Computed values

r2SCAN predicts that an In₈Sn₃(1 1 0) slab [C2/m] (film thickness 8.7 Å) has a work function φ of 4.02 eV.

PBEsol gives an ordered InTe₀.₄Se₀.₂S₀.₄(112̄0) slab [R3̄m] (film thickness 4.1 Å) (remark: doubtful) an electronic DOS in a window of about ±0.2 eV centered on the Fermi energy of 0.121 states/eV per atom.

r2SCAN gives TiMo₆Al [C2/m] an a of 9.891 angstrom, a lattice constant b of 3.156 angstrom and a c-axis lattice parameter of 8.858 angstrom.

PBEsol predicts that a neutral H interstitial defect in KLiRhF₆ [P312] (periodic cell with 27 atoms) has a total spin moment ms of the cell of 2 μ_B and a largest atomic spin magnetic moment of 0.486 μ_B.

PBEsol predicts that the (001) surface of CoPd2 [Immm] (4.0 Å film) has a net magnetic moment μ of 0.98 μB per atom.

HSE06 predicts that Pt incorporated on the Ag sublattice (next to 5 Ag, 4 Sc and 1 Ti) in ScTiAg₄ [P4/mmm] (1/16 substitution) has an electronic DOS in a window of about ±0.4 eV centered on the Fermi energy of 0.299 states/eV per atom, an electron spin polarization in an energy window around EF of -1.98 %, a total spin moment ms of the cell of 3.518 μ_B and a largest atomic spin magnetic moment of 1.127 μ_B.

r2SCAN predicts that the (110) surface of PdAl4Si [I41/amd] (4.2 Å film) has a γ_surf of 1.19 J m⁻².

PBEsol predicts that W incorporated on the Ta sublattice in BaTa₂O₆ (barium metatantalate) [C2/m] (1/12 substitution) has a substitution energy E_sub of 3.61 eV.

HSE06 predicts that a RuCo₂Ni₃Al₆(1 0 0) slab [P2/m] (film thickness 6.0 Å) has a calculated energy band gap of 0.00 eV.

r2SCAN predicts that Ca incorporated on the Sr sublattice (site 1 of 2) in Sr₃Zr₂RuO₉ [P4/mmm] (1/6 substitution) has a substitution energy E_sub of 0.68 eV.

LDA predicts that the (110) surface of Ga2AlN3 [C2221] (8.5 Å film) has an E_vac − E_VBM of 6.00 eV.

HSEsol gives S incorporated on the Br sublattice (next to 1 Mn) in Rb₂MnBr₄ [I4/mmm] (1/16 substitution) a calculated width of the largest electronic gap close to EF of 2.337 eV, a calculated energy gap between occupied and unoccupied states of 1.294 eV, a total spin moment ms of the cell of 1 μ_B and a largest atomic spin magnetic moment of 4.513 μ_B.